## ZrSi3O8 (R3m), at 0.5 GPa
WC results
volume: 20.1 Å³ per atom

## Mn2Mo (P6_3/mmc)
RPBE results
density of states within about 0.4 eV of the Fermi level: 1.246 states/eV per atom

## MgSn5O6 (Pm), at 7.5 GPa
r2SCAN+D3(BJ) results
longest distance from Mg to its first shell of neighbours: 1.988 Å
change in volume: -14.69 %

## NaNiS2 (C2/c), on the lattice of NaNiSe2
DFT-PBEsol results
mean distance to the nearest neighbour: 2.386 Å
mean distance from the S site to its 2 nearest neighbours: 2.170 Å

## tetragonal NbRu, -1% strain applied along the [110] axis
DFT-PBE results
lowest optical phonon at the zone centre (negative if imaginary): 133.2 cm⁻¹

## Co3Si (P63/mmc), spins ferromagnetic
DFT-PBEsol results
formation energy: -0.30 eV per atom

## tin(IV) sulfide (SnS2) (Fd-3m), +1.6% strain applied along the [111] axis
GLLB-SC results
calculated band gap: 2.24 eV
observed: SnS2 (P-3m1): band gap 2.1 eV (n-type)

## Ta3NbC4 (Pm-3m)
DFT-PBE results
lattice constant a: 4.479 Å
density: 12.64 g/cm³
mean distance to the nearest neighbour: 2.239 Å

## KMn3NbO9 (Pmn2_1)
PBE+U results
formation energy: -2.11 eV per atom

## ScTaPd2Sn2 (R3m)
DFT-r2SCAN results
remark: doubtful: it includes the strain energy of another functional's geometry
formation energy: -0.63 eV per atom

## TiCrO4 (Pmn2_1)
PW91 results
magnetic moment: 0.33 μB per atom

## ScCu2 (P6/mmm), at 3 GPa
DFT-r2SCAN results
remark: without LO-TO splitting
highest zone-center phonon: 236 cm⁻¹